DFT results

When triclinic AlTiBr2Cl4 (P-1) is calculated with PBEsol (remark: doubtful: the cells may differ in a second way, such as a distortion that only some of them made, so their differences needn't come from the stated change), the mixing enthalpy with respect to R-3 TiAlBr6 and R-3 TiAlCl6 is 9.608 meV per atom.